Computed values

DFT-r2SCAN gives Li2AuSn2 (space group I41/amd) a DOS at E_F of 0.27 per eV per atom. DFT-r2SCAN predicts that RhPd2PtGa2 (space group Pmc21) has a DOS at E_F of 0.38 per eV per atom. DFT-r2SCAN gives Rh2In3 (space group Immm) a DOS at E_F of 0.38 per eV per atom. DFT-r2SCAN gives NbCuZn (space group P21/m) a DOS at E_F of 0.52 per eV per atom. DFT-r2SCAN predicts that RbMo6Se7 (space group R-3) has a DOS at E_F of 0.35 per eV per atom. DFT-r2SCAN predicts that LaPd6Au5 (space group Immm) has a DOS at E_F of 0.24 per eV per atom. DFT-r2SCAN gives Ti3VCo2 (space group P4/mmm) a DOS at E_F of 0.90 per eV per atom. DFT-r2SCAN gives YPdGa2 (space group Cmcm) a DOS at E_F of 0.38 per eV per atom. DFT-r2SCAN gives La2Au3SnGe4 (space group P-4m2) a DOS at E_F of 0.38 per eV per atom. DFT-r2SCAN predicts that Ta2Pd9Te (space group P4/mmm) has a DOS at E_F of 0.20 per eV per atom. DFT-r2SCAN predicts that SrMg2Au2 (space group P4/mmm) has a DOS at E_F of 0.52 per eV per atom. DFT-r2SCAN predicts that Ca2ZnIn8 (space group P4/mmm) has a DOS at E_F of 0.42 per eV per atom. DFT-r2SCAN gives TbB4 (space group P4/mbm) a DOS at E_F of 0.091 per eV per atom. DFT-r2SCAN gives VMnRh2 (space group P4/mmm) a DOS at E_F of 1.09 per eV per atom. DFT-r2SCAN gives Ru2Rh (space group Cm) a DOS at E_F of 0.85 per eV per atom. DFT-r2SCAN predicts that HfNb3Fe8 (space group P3m1) has a DOS at E_F of 0.80 per eV per atom.